formula  space group  case  functional  volume [Å³/atom]
Zr$_3$S$_3$Se$_2$Te  P3m1, #156  (0001) in-plane biaxial strain of -2.4%  HSE06+D3(BJ)  22.4